Formula & Space group & System & Theory & Remark & True shear stress τ at γ = 1.4% [GPa] & True shear stress τ at γ = 3.5% [GPa] & True shear stress τ at γ = 5.2% [GPa] & True shear stress τ at γ = 6.1% [GPa] & True shear stress τ at γ = 7% [GPa] & True shear stress τ at γ = 8.3% [GPa] \\
\hline
Re & #194 & in shear on (0001) along [1-100], other stresses relaxed & RPBE & in r2SCAN the structure is unstable, or nearly so, even before it's strained & 2.20 & 5.44 & 7.92 & 8.82 & 9.44 & 10.1 \\